{"formula": "(100) CaMgSi2P4 surface", "sg": "I-4, No. 82", "case": "9.5 Å film", "xc": "GGA-PBEsol", "surface energy [J/m2]": 0.87}
{"formula": "PtPd5", "sg": "C2/m, No. 12", "xc": "optB86b-vdW", "density of states within about 0.2 eV of the Fermi level [states/eV per atom]": 2.141}